Calculated properties

## Al5 As1 N2 P1 Sb1 (space group Cm)
r2SCAN results
avg. distance from As to its 4 NNs: 2.404 Å
avg. distance from Sb to its 4 NNs: 2.747 Å

## Al1 Ni5 (space group Cmmm), Ga substituting for Al (Ga_Al), 1 in 6
HISS results
average DOS within approximately ±0.4 eV of the Fermi level: 0.230 states/eV per atom
spin polarisation of the electronic states near the Fermi level: -8.83 %
total magnetization of the cell: 20.2 μ_B
largest local spin magnetic moment μ_spin: 0.899 μ_B